First-principles data

Within DFT (r2SCAN), monoclinic PtSi$_{4}$Ti$_{2}$Zr [No. 6] is found to have a density of states within about 0.2 eV of the Fermi level of 0.457 states/eV per atom.

Within MVS, orthorhombic Cu$_{4}$NbRu$_{2}$Ta [No. 25] (ε_[001] = +2%, uniaxial) is found to have a density of states within about 0.2 eV of the Fermi level of 0.666 states/eV per atom.

Within hybrid DFT (HSE06), tetragonal NiPdSn$_{2}$ [No. 99] (+4.5% equibiaxial strain in (001), other strain components zero) is found to have a density of states within about 0.2 eV of the Fermi level of 0.304 states/eV per atom and a mean Fermi velocity of 7.805 10⁵ m/s.

orthorhombic B$_{3}$Cr$_{2}$ [No. 63] (+3.6% [100]/[001] shear strain) was studied in OFR2, where its density of states within about 0.2 eV of the Fermi level equals 0.623 states/eV per atom.

tetragonal Bi$_{3}$Cd$_{4}$Rb [No. 123] was studied in TPSS, where its density of states within about 0.2 eV of the Fermi level equals 0.180 states/eV per atom.

trigonal AgAl$_{6}$NiPt$_{2}$ [No. 156] was studied in optPBE-vdW, where its density of states within about 0.2 eV of the Fermi level equals 0.202 states/eV per atom.

Within LDA+SOC, trigonal AlAsGa$_{2}$N$_{2}$ [No. 156] is found to have a density of states within about 0.2 eV of the Fermi level of 0.155 states/eV per atom.

tetragonal cobalt disilicide [No. 140] was studied in OFR2, where its density of states within about 0.2 eV of the Fermi level equals 0.347 states/eV per atom.

Within DFT (PBEsol), tetragonal MnRu$_{5}$Si$_{4}$ [No. 123] (remark: not the ground state) is found to have a density of states within about 0.2 eV of the Fermi level of 0.366 states/eV per atom, a shear modulus (Hill average) of 116.2 GPa, a Young's modulus (Hill average) of 304.1 GPa, an elastic constant C11 of 492.4 GPa, an elastic constant C12 of 155.6 GPa and an elastic constant C13 of 156.7 GPa.

Within AM05, ZrMoCN [R3m] is found to have a density of states within about 0.2 eV of the Fermi level of 0.362 states/eV per atom and a mean Fermi velocity of 5.084 10⁵ m/s.

Within hybrid DFT (HSE06), monoclinic Co$_{3}$Cu$_{2}$Ni$_{2}$ [No. 12] is found to have a density of states within about 0.2 eV of the Fermi level of 0.254 states/eV per atom, a spin polarisation near the Fermi level of -24.43 % and a largest spin moment on one atom of 2.060 μB.

tetragonal Ni$_{8}$W [No. 139] (ε_[100] = -2.4%, uniaxial) was studied in optB88-vdW, where its density of states within about 0.2 eV of the Fermi level equals 1.170 states/eV per atom.

Within DFT (PBEsol), rhombohedral BC$_{3}$V$_{6}$ [No. 146] is found to have a density of states within about 0.2 eV of the Fermi level of 0.543 states/eV per atom.

Within DFT (PBEsol), WSi8 [I4/mmm] (on the lattice of WAl8) is found to have a density of states within about 0.2 eV of the Fermi level of 0.415 states/eV per atom.

Within DFT-LDA, tetragonal Nb$_{3}$Si$_{2}$ [No. 127] (remark: doubtful: the average over energy may be far from the value at the Fermi level itself, and can even change the other way) is found to have a density of states within about 0.2 eV of the Fermi level of 0.701 states/eV per atom.

Within vdW-DF2, hexagonal mercury(II) telluride [No. 194] (under an applied pressure of 0.5 GPa) is found to have a density of states within about 0.2 eV of the Fermi level of 0.698 states/eV per atom.